Relaxed structures from a DFT study of vanadium (V, which isn't a vacancy) on La's site in La2O3 (P-3m1)

They can include metastable forms and reference structures, such as a clean host or a free molecule. Learned potentials proposed many of the starting structures, and made any amorphous part.

A periodic cell (La47O72V, charge -2, net moment 4 μB), relaxed in HSE06:
120
Lattice="0 13.6321 0 11.8057 -6.816 0 0 -6.816 -12.254" pbc="T T T"
O 5.942 -10.228 -12.244
O 9.814 -10.206 -12.177
O 7.907 -6.839 -12.243
O 11.788 -6.764 -12.221
O 5.946 -3.357 -12.232
O 9.789 -3.436 -12.231
O 7.823 -0.036 -12.226
O 1.932 3.367 -12.228
O 1.963 -3.094 -12.112
O 11.532 -0.189 -12.122
La 11.791 -11.345 -10.797
La 5.887 -7.947 -10.764
La 3.879 -4.515 -10.846
La 1.908 5.701 -10.831
La 9.827 -7.95 -10.713
La 7.861 -4.538 -10.739
La 1.961 -1.138 -10.718
La 5.918 -1.137 -10.721
La 9.839 -1.139 -10.714
La -0.001 2.259 -10.721
La 3.918 2.279 -10.742
La 7.865 2.283 -10.725
O 1.944 -5.673 -10.159
O 7.85 -9.076 -10.055
O 5.863 -5.668 -10.141
O 3.962 -2.269 -10.065
O 5.897 1.145 -10.064
O 9.822 1.161 -10.057
O 3.901 4.569 -10.132
O 11.773 -9.084 -10.042
O 9.827 -5.682 -10.044
O 7.845 -2.294 -10.027
O 1.969 1.167 -10.039
O 0.008 4.515 -10.043
O 3.907 -4.546 -8.365
O 5.876 -7.94 -8.326
O 7.851 -4.566 -8.296
O 11.798 -4.555 -8.269
O 0.002 -4.544 -8.335
O 1.974 -1.143 -8.266
O 5.904 -1.125 -8.264
O 9.846 -1.136 -8.253
O 3.941 2.293 -8.309
O 7.864 2.283 -8.277
O 1.953 5.696 -8.335
O 9.828 -7.952 -8.246
La 5.865 -5.666 -7.687
La 3.94 -2.29 -7.652
La 3.906 4.552 -7.673
La 1.957 7.961 -7.689
La 9.833 -5.668 -7.619
La 0.008 -2.279 -7.635
La 7.869 -2.287 -7.622
La 1.973 1.143 -7.615
La 5.89 1.147 -7.633
La 9.844 1.145 -7.65
La 0.013 4.53 -7.636
La 7.835 4.557 -7.64
O 1.969 -3.454 -6.157
O 5.878 -3.449 -6.171
O 2.003 3.409 -6.162
O 5.904 3.439 -6.151
O 3.927 6.839 -6.15
O 7.834 -6.833 -6.123
O 9.791 -3.426 -6.147
O 0.047 -0.003 -6.104
O 3.951 0.034 -6.125
O 7.88 0.002 -6.112
O 9.858 3.374 -6.116
O 0.027 6.842 -6.13
La 9.837 -7.979 -4.627
La 3.941 -4.558 -4.621
La 7.881 -4.571 -4.611
La 9.848 -1.154 -4.616
La 1.985 -1.119 -4.569
La 5.901 -1.119 -4.599
La 3.947 2.268 -4.565
La 7.903 2.26 -4.618
La 1.971 5.702 -4.628
La 5.902 5.677 -4.62
La 0.009 9.083 -4.614
La 0.036 2.233 -4.5
O 9.838 -5.724 -3.99
O 3.959 -2.308 -3.995
O 7.886 -2.298 -3.986
O 5.952 1.149 -3.98
O 9.854 1.112 -3.959
O 0.027 4.546 -4.004
O 7.856 4.529 -3.978
O 3.926 4.563 -3.975
O 5.906 7.948 -3.953
O 1.973 7.968 -3.953
O 0.001 11.357 -3.983
O 2.006 1.129 -3.906
O 7.893 -4.576 -2.168
O 11.651 -4.468 -2.166
O 5.997 -1.182 -2.192
O 9.867 -1.155 -2.181
O 7.89 2.261 -2.181
O 11.795 2.274 -2.176
O 9.808 5.646 -2.219
O 1.963 5.718 -2.209
O 5.895 5.684 -2.183
O 3.945 9.091 -2.172
O 1.93 -1.224 -2.137
O 4.002 2.362 -2.123
V 2.815 0.656 -1.97
La 9.886 -5.728 -1.514
La 7.921 -2.308 -1.522
La 3.969 -2.239 -1.548
La 5.902 1.101 -1.541
La 9.849 1.119 -1.51
La 0.051 4.509 -1.52
La 7.846 4.526 -1.518
La 3.902 4.564 -1.519
La 11.786 4.564 -1.518
La 5.906 7.947 -1.511
La 1.969 7.98 -1.513
O 3.997 -0.033 -0.098
O 3.93 6.869 0.001

A periodic cell (La47O72V, charge -1, net moment 3 μB), relaxed in HSE06:
120
Lattice="0 13.6321 0 11.8057 -6.816 0 0 -6.816 -12.254" pbc="T T T"
O 4.121 -6.924 -12.195
O 7.881 -6.826 -12.212
O 1.968 -3.123 -12.21
O 11.62 -0.108 -12.195
O 7.86 -0.01 -12.212
La 9.834 -7.952 -10.762
La 0.006 -4.523 -10.772
La 3.929 -4.523 -10.772
La 5.907 -1.136 -10.761
La 1.967 5.745 -10.807
La 5.893 -7.952 -10.749
La 7.876 -4.589 -10.742
La 11.795 -4.527 -10.724
La 1.967 -1.103 -10.73
La 9.848 -1.136 -10.749
La 7.864 2.227 -10.742
La 3.946 2.289 -10.724
O 7.883 -9.142 -10.136
O 11.797 -9.068 -10.068
O 5.896 -5.662 -10.069
O 9.854 -5.684 -10.083
O 1.967 -5.62 -10.125
O 3.944 -2.252 -10.068
O 7.858 -2.326 -10.136
O 5.886 1.132 -10.083
O 1.967 1.208 -10.105
O 9.845 1.154 -10.069
O 0.029 4.539 -10.077
O 3.906 4.539 -10.077
O 9.771 -7.978 -8.372
O 5.97 -1.162 -8.372
O 1.967 5.781 -8.388
O 11.801 -11.352 -8.298
O 5.916 -7.948 -8.293
O 7.867 -4.563 -8.296
O 3.94 -4.536 -8.298
O 9.824 -1.132 -8.293
O 7.874 2.253 -8.296
O 1.967 -1.078 -8.23
O 0.009 2.27 -8.234
O 3.926 2.27 -8.233
La 11.767 -9.053 -7.651
La 7.886 -2.3 -7.669
La 3.974 -2.237 -7.651
La 7.855 4.516 -7.669
La 0.051 4.588 -7.661
La 3.884 4.588 -7.661
La 1.967 8 -7.668
La 5.892 -5.677 -7.649
La 9.838 -5.728 -7.634
La 5.903 1.088 -7.634
La 9.848 1.139 -7.649
La 1.967 1.168 -7.577
O 11.508 -6.971 -6.214
O 4.233 -0.155 -6.214
O 1.967 3.75 -6.246
O 7.889 -6.827 -6.08
O 1.967 -3.367 -6.092
O 5.915 -3.39 -6.111
O 9.833 -3.427 -6.066
O 7.851 -0.01 -6.08
O 5.907 3.389 -6.066
O 9.826 3.426 -6.111
O 0.005 6.818 -6.116
O 3.93 6.818 -6.116
O 1.967 1.149 -4.971
La 9.818 -7.956 -4.618
La 7.891 -4.554 -4.582
La 3.937 -4.517 -4.595
La 11.781 -4.525 -4.645
La 1.968 -1.149 -4.648
La 5.923 -1.14 -4.618
La 9.846 -1.144 -4.587
La 3.959 2.291 -4.645
La 7.849 2.262 -4.582
La 11.803 2.299 -4.595
La 1.967 5.71 -4.633
La 5.894 5.672 -4.587
O 1.967 7.999 -3.959
O 9.878 -5.661 -3.912
O 7.901 -2.293 -3.923
O 3.905 -2.242 -3.928
O 9.839 1.139 -3.941
O 5.862 1.155 -3.912
O 0.004 4.514 -3.932
O 3.931 4.514 -3.932
O 7.84 4.523 -3.923
O 5.901 7.955 -3.941
O 0.03 11.39 -3.928
O 5.929 -1.145 -2.171
O 1.968 -0.811 -2.214
O 0.282 2.121 -2.212
O 3.652 2.121 -2.212
O 1.967 5.723 -2.207
O 9.811 5.671 -2.171
O 0 9.124 -2.171
O 3.935 9.124 -2.171
O 7.9 -4.564 -2.134
O 9.863 -1.147 -2.142
O 7.84 2.252 -2.134
O 5.878 5.669 -2.142
V 1.967 1.137 -1.658
La 9.938 -5.694 -1.513
La 7.882 -2.282 -1.514
La 3.906 -2.194 -1.518
La 5.803 1.122 -1.513
La 9.852 1.146 -1.511
La 0.071 4.494 -1.519
La 3.864 4.494 -1.519
La 7.859 4.534 -1.514
La 1.967 7.977 -1.522
La 5.889 7.962 -1.511
La 0.029 11.438 -1.518
O 9.982 -3.477 -0.07
O 5.759 3.339 -0.07
O 1.968 10.377 -0.103
O 9.856 3.391 -0.001
O 0.019 6.85 -0.002
O 3.916 6.85 -0.002
O 5.884 10.207 -0.001

A periodic cell (La47O72V, charge +2), relaxed in HSE06:
120
Lattice="0 13.6321 0 11.8057 -6.816 0 0 -6.816 -12.254" pbc="T T T"
O 4.28 -6.984 -12.178
O 1.968 -3.011 -12.207
O 11.461 -0.168 -12.178
La 11.803 -11.382 -10.789
La 9.863 -7.951 -10.761
La 3.938 -4.566 -10.789
La 11.769 -4.509 -10.75
La 5.878 -1.135 -10.761
La 3.972 2.307 -10.75
La 1.968 5.695 -10.81
La 5.92 -7.947 -10.726
La 7.844 -4.567 -10.732
La 1.968 -1.139 -10.742
La 9.821 -1.131 -10.726
La 7.897 2.249 -10.732
O 1.968 -5.677 -10.17
O 1.968 1.224 -10.164
O 7.94 -9.13 -10.125
O 11.772 -9.113 -10.076
O 9.824 -5.678 -10.132
O 3.969 -2.297 -10.076
O 7.801 -2.314 -10.125
O 5.917 1.138 -10.132
O 0.018 4.535 -10.074
O 3.917 4.535 -10.074
O 5.909 -5.65 -10.029
O 9.832 1.166 -10.029
O 9.832 -7.943 -8.337
O 0.02 -4.573 -8.298
O 3.916 -4.573 -8.298
O 7.867 -4.536 -8.28
O 11.786 -4.544 -8.316
O 1.968 -1.12 -8.268
O 5.909 -1.127 -8.337
O 3.955 2.272 -8.316
O 7.874 2.28 -8.28
O 1.968 5.706 -8.349
O 5.94 -7.958 -8.246
O 9.801 -1.142 -8.245
La 11.778 -9.114 -7.7
La 9.817 -5.695 -7.679
La 3.962 -2.298 -7.7
La 7.832 -2.273 -7.653
La 5.924 1.121 -7.679
La 1.968 1.166 -7.74
La 7.909 4.543 -7.653
La 0.013 4.575 -7.692
La 3.923 4.575 -7.692
La 1.968 7.932 -7.67
La 5.892 -5.673 -7.631
La 9.849 1.143 -7.631
O 1.968 3.392 -6.166
O 7.973 -6.789 -6.084
O 11.794 -6.788 -6.121
O 9.912 -3.477 -6.08
O 5.842 -3.359 -6.133
O 1.968 -3.328 -6.096
O 3.947 0.028 -6.121
O 7.767 0.027 -6.084
O 5.829 3.339 -6.08
O 9.899 3.457 -6.133
O 0.029 6.751 -6.102
O 3.906 6.751 -6.102
La 1.968 -1.228 -4.861
La 11.721 -4.502 -4.826
La 4.02 2.314 -4.826
La 9.848 -7.939 -4.618
La 7.903 -4.576 -4.582
La 3.938 -4.51 -4.582
La 9.868 -1.15 -4.586
La 5.893 -1.123 -4.618
La 7.838 2.24 -4.582
La 11.803 2.306 -4.582
La 1.968 5.685 -4.618
La 5.873 5.666 -4.586
O 1.968 1.129 -4.085
O 7.893 -2.291 -3.988
O 9.842 1.133 -3.971
O 7.848 4.525 -3.988
O 5.899 7.949 -3.971
O 1.968 7.988 -3.972
O 9.934 -5.627 -3.875
O 0.103 -2.213 -3.895
O 3.832 -2.213 -3.895
O 5.807 1.19 -3.875
O 0.004 4.442 -3.895
O 3.931 4.442 -3.895
V 1.968 1.139 -2.364
O 7.877 -4.565 -2.165
O 5.952 -1.168 -2.243
O 9.854 -1.143 -2.166
O 7.864 2.251 -2.165
O 11.796 2.296 -2.162
O 9.789 5.648 -2.243
O 1.968 5.747 -2.242
O 5.887 5.673 -2.166
O 3.945 9.112 -2.162
O 1.968 -0.524 -2.014
O 0.522 1.976 -2.043
O 3.413 1.976 -2.043
La 7.887 -2.292 -1.555
La 7.853 4.524 -1.555
La 9.843 -5.755 -1.459
La 3.995 -2.226 -1.468
La 5.898 1.061 -1.459
La 9.84 1.133 -1.527
La 0.071 4.575 -1.468
La 3.865 4.575 -1.468
La 11.746 4.59 -1.468
La 5.901 7.949 -1.527
La 1.968 7.984 -1.543
O 10.013 -3.528 -0.118
O 11.803 -0.069 -0.051
O 5.727 3.288 -0.118
O 3.938 6.747 -0.051
O 1.968 10.458 -0.14
O 5.846 -3.369 -0.046
O 7.803 0.022 -0.038
O 9.895 3.447 -0.046
O 7.938 6.838 -0.038

A periodic cell (La47O72V, charge +3, net moment 1 μB), relaxed in HSE06:
120
Lattice="0 13.6321 0 11.8057 -6.816 0 0 -6.816 -12.254" pbc="T T T"
O 3.943 -6.67 -12.151
O 6.274 -10.356 -12.127
O 1.596 3.274 -12.128
La 5.945 -8.058 -10.761
La 0.042 -4.559 -10.754
La 7.826 -4.559 -10.754
La 3.935 2.273 -10.787
La 1.925 5.576 -10.76
La 9.834 -7.974 -10.714
La 3.933 -4.464 -10.721
La 11.766 -4.544 -10.703
La 9.842 -1.159 -10.714
La 1.924 -1.086 -10.741
La 5.945 -1.086 -10.742
La 7.909 2.271 -10.703
O 3.935 -2.212 -10.171
O 2.001 -5.735 -10.136
O 5.865 -5.737 -10.139
O 9.75 -5.723 -10.102
O 0 -2.279 -10.123
O 7.87 -2.279 -10.123
O 1.972 1.131 -10.064
O 5.898 1.131 -10.064
O 9.925 1.092 -10.102
O 3.935 4.525 -10.146
O 7.916 -9.073 -9.997
O 11.761 -2.256 -9.998
O 5.895 -8.006 -8.296
O 9.852 -7.942 -8.254
O 0.039 -4.549 -8.342
O 3.935 -4.506 -8.325
O 7.829 -4.549 -8.343
O 1.957 -1.131 -8.311
O 5.912 -1.131 -8.312
O 9.823 -1.127 -8.254
O 3.935 2.278 -8.335
O 1.976 5.627 -8.296
O 11.753 -4.555 -8.217
O 7.923 2.26 -8.216
La 11.799 -9.109 -7.672
La 5.9 -5.734 -7.713
La 7.876 -2.293 -7.672
La 3.935 -2.239 -7.712
La 1.968 1.17 -7.677
La 5.902 1.169 -7.676
La 3.935 4.499 -7.654
La 1.968 7.899 -7.712
La 9.771 -5.679 -7.642
La 11.798 -2.268 -7.605
La 9.904 1.136 -7.641
La 7.878 4.548 -7.605
O 7.778 -6.755 -6.132
O 2.007 -3.363 -6.101
O 5.862 -3.363 -6.1
O 9.711 -3.389 -6.077
O 0.085 -0.075 -6.056
O 7.784 -0.076 -6.056
O 3.935 -0.027 -6.116
O 2.005 3.332 -6.089
O 5.865 3.333 -6.089
O 9.966 3.429 -6.076
O 0.091 6.876 -6.132
O 3.935 6.929 -6.118
La 3.935 -4.61 -4.835
La 1.893 -1.089 -4.816
La 5.977 -1.09 -4.812
La 9.892 -7.981 -4.572
La 7.845 -4.535 -4.602
La 9.785 -1.165 -4.573
La 0.01 2.266 -4.603
La 3.935 2.267 -4.588
La 7.861 2.266 -4.602
La 1.961 5.717 -4.565
La 5.91 5.717 -4.566
La 0.025 9.098 -4.602
O 9.848 -5.697 -3.984
O 3.933 -2.26 -3.99
O 11.803 -2.267 -3.976
O 9.828 1.119 -3.985
O 7.873 4.55 -3.976
O 7.756 -2.22 -3.852
O 1.949 1.049 -3.873
O 5.921 1.049 -3.873
O 3.935 4.564 -3.946
O 2.083 8.013 -3.862
O 5.787 8.013 -3.862
O 0.117 11.414 -3.851
V 3.937 -2.242 -2.272
O 7.905 -4.579 -2.222
O 9.829 -1.153 -2.163
O 11.771 2.238 -2.222
O 0 2.278 -2.174
O 3.935 2.282 -2.168
O 7.872 2.278 -2.174
O 9.847 5.663 -2.163
O 1.956 5.704 -2.142
O 5.914 5.704 -2.142
O 2.51 -1.383 -1.915
O 5.368 -1.386 -1.927
O 3.936 9.731 -1.904
La 9.839 -5.698 -1.543
La 11.793 -2.258 -1.521
La 9.837 1.118 -1.543
La 1.939 1.202 -1.495
La 5.932 1.201 -1.495
La 3.935 4.566 -1.533
La 7.884 4.558 -1.521
La 7.876 -2.345 -1.441
La 11.802 4.471 -1.439
La 1.914 7.997 -1.449
La 5.957 7.997 -1.449
O 0.149 -0.096 -0.118
O 7.722 -0.097 -0.118
O 3.935 7.03 -0.107
O 9.782 -3.388 -0.037
O 1.969 3.316 -0.047
O 5.902 3.317 -0.048
O 9.894 3.429 -0.036
O 0.045 6.845 -0.028
O 7.826 6.845 -0.028

A periodic cell (La47O72V, charge +2), relaxed in HSE06:
120
Lattice="0 13.6321 0 11.8057 -6.816 0 0 -6.816 -12.254" pbc="T T T"
O 3.935 -6.422 -12.193
O 1.623 3.237 -12.164
O 6.249 3.237 -12.163
La 5.905 -7.977 -10.775
La 3.935 2.283 -10.795
La 1.966 5.655 -10.774
La 9.811 -7.978 -10.717
La 3.935 -4.55 -10.727
La 0.025 -4.546 -10.746
La 7.846 -4.546 -10.746
La 11.788 -4.542 -10.712
La 9.865 -1.162 -10.717
La 1.932 -1.104 -10.736
La 5.939 -1.104 -10.736
La 7.889 2.274 -10.712
O 3.935 -2.188 -10.15
O 3.936 4.543 -10.156
O 11.792 -9.089 -10.118
O 1.934 -5.708 -10.062
O 5.937 -5.708 -10.062
O 9.768 -5.725 -10.11
O 7.885 -2.273 -10.118
O 1.986 1.124 -10.06
O 5.885 1.124 -10.06
O 9.908 1.091 -10.11
O 7.877 -9.061 -10.014
O 11.8 -2.245 -10.014
O 11.8 -11.354 -8.322
O 5.883 -7.984 -8.284
O 9.835 -7.947 -8.265
O 3.936 -4.531 -8.254
O 7.876 -4.538 -8.322
O 1.948 -1.139 -8.301
O 5.923 -1.139 -8.302
O 9.842 -1.131 -8.265
O 3.935 2.294 -8.335
O 1.988 5.648 -8.284
O 11.769 -4.553 -8.231
O 7.908 2.262 -8.231
La 11.784 -9.106 -7.665
La 5.93 -5.709 -7.685
La 7.892 -2.29 -7.665
La 3.936 -2.246 -7.725
La 1.98 1.164 -7.678
La 5.891 1.164 -7.678
La 3.936 4.52 -7.655
La 1.941 7.923 -7.685
La 9.8 -5.683 -7.639
La 9.877 1.133 -7.639
La 0.011 4.548 -7.617
La 7.86 4.548 -7.617
O 3.936 -0.019 -6.151
O 7.81 -6.77 -6.118
O 1.957 -3.384 -6.106
O 5.914 -3.383 -6.106
O 9.735 -3.384 -6.069
O 0.074 -0.072 -6.065
O 7.796 -0.073 -6.065
O 1.998 3.34 -6.088
O 5.873 3.34 -6.088
O 9.942 3.432 -6.069
O 0.062 6.862 -6.118
O 3.935 6.893 -6.081
La 3.936 -4.639 -4.847
La 1.884 -1.098 -4.811
La 5.987 -1.098 -4.81
La 9.871 -7.987 -4.568
La 7.861 -4.534 -4.604
La 9.806 -1.171 -4.568
La 0.03 2.254 -4.571
La 3.936 2.274 -4.603
La 7.841 2.254 -4.571
La 1.965 5.71 -4.568
La 5.906 5.711 -4.568
La 0.01 9.098 -4.604
O 3.935 -2.282 -4.069
O 9.861 -5.703 -3.974
O 9.816 1.113 -3.974
O 0.004 4.537 -3.957
O 7.867 4.538 -3.957
O 3.936 4.577 -3.957
O 7.775 -2.222 -3.861
O 1.972 1.031 -3.88
O 5.899 1.031 -3.88
O 2.071 8.008 -3.88
O 5.8 8.008 -3.88
O 0.096 11.41 -3.861
V 3.936 -2.272 -2.349
O 7.92 -4.58 -2.228
O 9.832 -1.16 -2.151
O 11.757 2.236 -2.228
O 0.016 2.262 -2.151
O 3.935 2.335 -2.227
O 7.855 2.262 -2.151
O 9.845 5.656 -2.151
O 1.958 5.7 -2.147
O 5.913 5.7 -2.147
O 2.49 -1.435 -2.028
O 5.382 -1.435 -2.028
O 3.936 9.697 -1.999
La 9.855 -5.703 -1.541
La 9.821 1.113 -1.541
La 2.038 1.164 -1.453
La 5.833 1.164 -1.453
La 0.002 4.538 -1.512
La 7.869 4.538 -1.512
La 3.936 4.573 -1.529
La 1.908 7.995 -1.453
La 5.963 7.995 -1.453
La 7.866 -2.35 -1.445
La 0.005 11.282 -1.445
O 0.175 -0.124 -0.104
O 7.696 -0.124 -0.104
O 3.936 7.046 -0.125
O 9.771 -3.389 -0.023
O 1.965 3.335 -0.036
O 5.906 3.336 -0.036
O 9.906 3.427 -0.023
O 0.057 6.852 -0.032
O 7.814 6.852 -0.032

A periodic cell (La47O72V, charge +1, net moment 1 μB), relaxed in HSE06:
120
Lattice="0 13.6321 0 11.8057 -6.816 0 0 -6.816 -12.254" pbc="T T T"
O 4.244 -6.974 -12.19
O 1.964 -3.051 -12.191
O 11.501 -0.162 -12.169
La 9.867 -7.951 -10.759
La 0.003 -4.556 -10.785
La 3.932 -4.552 -10.785
La 11.771 -4.521 -10.75
La 1.964 -1.135 -10.752
La 5.888 -1.132 -10.758
La 3.969 2.304 -10.752
La 1.957 5.694 -10.799
La 5.912 -7.949 -10.738
La 7.851 -4.574 -10.734
La 9.827 -1.131 -10.735
La 7.898 2.242 -10.743
O 1.969 -5.675 -10.16
O 7.932 -9.129 -10.128
O 11.776 -9.105 -10.069
O 9.825 -5.68 -10.114
O 3.967 -2.286 -10.076
O 7.811 -2.32 -10.12
O 5.912 1.139 -10.126
O 1.972 1.222 -10.149
O 0.016 4.53 -10.064
O 3.913 4.536 -10.075
O 5.904 -5.653 -10.043
O 9.838 1.164 -10.036
O 5.931 -7.959 -8.265
O 9.829 -7.945 -8.326
O 0.019 -4.562 -8.301
O 3.919 -4.561 -8.304
O 11.79 -4.551 -8.309
O 7.866 -4.547 -8.28
O 1.968 -1.114 -8.285
O 5.918 -1.129 -8.333
O 9.808 -1.141 -8.254
O 3.953 2.272 -8.317
O 7.874 2.273 -8.29
O 1.963 5.707 -8.338
La 11.791 -9.1 -7.684
La 9.826 -5.692 -7.658
La 3.955 -2.281 -7.687
La 7.845 -2.281 -7.655
La 5.917 1.123 -7.668
La 1.971 1.163 -7.721
La 7.897 4.538 -7.663
La 0.01 4.56 -7.675
La 3.92 4.566 -7.684
La 1.969 7.943 -7.669
La 5.887 -5.678 -7.639
La 9.852 1.144 -7.638
O 1.983 3.416 -6.178
O 7.934 -6.81 -6.088
O 11.787 -6.817 -6.131
O 9.879 -3.46 -6.092
O 5.855 -3.367 -6.126
O 1.972 -3.338 -6.104
O 3.972 0.008 -6.145
O 7.787 0.021 -6.08
O 5.85 3.351 -6.09
O 9.877 3.438 -6.129
O 0.025 6.784 -6.107
O 3.917 6.777 -6.114
La 1.96 -1.188 -4.783
La 3.986 2.305 -4.767
La 11.763 -4.528 -4.736
La 9.839 -7.952 -4.623
La 7.899 -4.568 -4.589
La 3.939 -4.509 -4.588
La 9.859 -1.152 -4.594
La 5.897 -1.125 -4.62
La 7.841 2.243 -4.585
La 11.803 2.294 -4.592
La 1.971 5.692 -4.626
La 5.886 5.67 -4.594
O 1.983 1.13 -4.121
O 7.888 -2.289 -3.974
O 9.84 1.128 -3.962
O 7.852 4.524 -3.973
O 1.972 7.982 -3.968
O 5.901 7.953 -3.961
O 9.901 -5.652 -3.916
O 3.855 -2.223 -3.905
O 5.824 1.18 -3.889
O 0.007 4.479 -3.937
O 3.936 4.477 -3.918
O 0.071 11.395 -3.916
V 1.997 1.123 -2.296
O 7.898 -4.566 -2.158
O 5.943 -1.16 -2.232
O 9.865 -1.16 -2.163
O 0.397 2.046 -2.167
O 7.86 2.251 -2.159
O 11.802 2.292 -2.165
O 1.963 5.727 -2.235
O 5.889 5.671 -2.164
O 9.802 5.658 -2.232
O 3.942 9.114 -2.159
O 1.935 -0.626 -2.119
O 3.483 2.054 -2.125
La 9.91 -5.728 -1.498
La 7.884 -2.289 -1.547
La 3.968 -2.214 -1.484
La 5.874 1.08 -1.477
La 9.844 1.125 -1.526
La 0.077 4.501 -1.508
La 7.862 4.53 -1.545
La 3.871 4.552 -1.489
La 11.771 4.593 -1.488
La 1.969 7.971 -1.54
La 5.908 7.951 -1.527
O 10.003 -3.517 -0.097
O 5.736 3.3 -0.111
O 1.965 10.442 -0.129
O 5.857 -3.374 -0.041
O 7.818 0.016 -0.03
O 11.803 -0.029 -0.016
O 9.886 3.436 -0.037
O 3.932 6.765 -0.048
O 7.912 6.819 -0.006

A periodic cell (La47O72V, net moment 2 μB), relaxed in HSE06:
120
Lattice="0 13.6321 0 11.8057 -6.816 0 0 -6.816 -12.254" pbc="T T T"
O 7.854 -6.824 -12.252
O 7.887 -0.008 -12.252
O 4.21 -6.968 -12.171
O 1.968 -3.075 -12.186
O 11.531 -0.152 -12.171
La 9.852 -7.951 -10.751
La 0.001 -4.547 -10.784
La 3.934 -4.547 -10.784
La 5.889 -1.135 -10.751
La 1.968 5.701 -10.796
La 5.907 -7.951 -10.742
La 7.861 -4.572 -10.741
La 11.779 -4.521 -10.749
La 1.968 -1.132 -10.75
La 9.834 -1.135 -10.742
La 7.88 2.244 -10.741
La 3.962 2.295 -10.749
O 1.968 -5.665 -10.156
O 7.921 -9.131 -10.109
O 11.78 -9.096 -10.067
O 5.905 -5.655 -10.051
O 9.836 -5.683 -10.1
O 3.961 -2.28 -10.067
O 7.82 -2.315 -10.109
O 5.905 1.133 -10.1
O 1.968 1.212 -10.119
O 9.836 1.161 -10.051
O 0.022 4.532 -10.066
O 3.913 4.532 -10.066
O 5.922 -7.955 -8.27
O 9.822 -7.952 -8.317
O 0.011 -4.555 -8.309
O 3.925 -4.555 -8.309
O 7.871 -4.553 -8.287
O 11.794 -4.546 -8.299
O 1.968 -1.112 -8.28
O 5.919 -1.136 -8.317
O 9.819 -1.139 -8.27
O 3.947 2.27 -8.299
O 7.87 2.263 -8.287
O 1.968 5.72 -8.34
La 11.793 -9.091 -7.669
La 9.834 -5.695 -7.65
La 3.948 -2.274 -7.669
La 7.861 -2.287 -7.657
La 5.907 1.121 -7.65
La 1.968 1.161 -7.695
La 7.88 4.529 -7.657
La 0.02 4.562 -7.67
La 3.916 4.562 -7.67
La 1.968 7.961 -7.668
La 5.892 -5.676 -7.646
La 9.849 1.14 -7.646
O 11.75 -6.826 -6.152
O 3.991 -0.011 -6.152
O 1.968 3.464 -6.193
O 7.916 -6.811 -6.083
O 1.968 -3.381 -6.122
O 5.879 -3.391 -6.124
O 9.853 -3.44 -6.099
O 7.825 0.005 -6.083
O 5.888 3.376 -6.099
O 9.862 3.426 -6.124
O 0.018 6.798 -6.111
O 3.918 6.798 -6.111
La 11.779 -4.533 -4.703
La 1.968 -1.151 -4.713
La 3.962 2.283 -4.703
La 9.834 -7.95 -4.621
La 7.891 -4.565 -4.589
La 3.937 -4.523 -4.594
La 5.907 -1.134 -4.621
La 9.851 -1.147 -4.595
La 7.85 2.251 -4.589
La 11.804 2.294 -4.594
La 1.968 5.694 -4.626
La 5.89 5.669 -4.595
O 1.968 1.143 -4.175
O 7.885 -2.288 -3.958
O 9.842 1.133 -3.951
O 7.856 4.528 -3.958
O 5.899 7.949 -3.951
O 1.968 7.977 -3.958
O 9.887 -5.656 -3.922
O 3.886 -2.242 -3.939
O 5.854 1.16 -3.921
O 0.003 4.496 -3.941
O 3.932 4.496 -3.941
O 0.049 11.391 -3.938
O 7.895 -4.565 -2.153
O 5.927 -1.152 -2.217
O 9.861 -1.154 -2.16
O 1.968 -0.762 -2.17
V 1.968 1.142 -2.214
O 0.319 2.093 -2.166
O 3.617 2.093 -2.165
O 7.847 2.251 -2.153
O 1.968 5.714 -2.225
O 5.88 5.662 -2.16
O 9.814 5.664 -2.217
O -0.001 9.121 -2.161
O 3.936 9.121 -2.161
La 9.912 -5.713 -1.503
La 7.878 -2.283 -1.533
La 3.923 -2.193 -1.511
La 5.829 1.103 -1.503
La 9.843 1.134 -1.52
La 0.066 4.501 -1.512
La 3.87 4.501 -1.512
La 7.863 4.533 -1.533
La 5.898 7.95 -1.52
La 1.968 7.968 -1.532
La 0.012 11.439 -1.512
O 9.975 -3.492 -0.08
O 5.766 3.324 -0.08
O 1.968 10.396 -0.098
O 5.89 -3.402 -0.007
O 9.851 3.414 -0.006
O 0.007 6.809 -0.016
O 3.928 6.809 -0.016
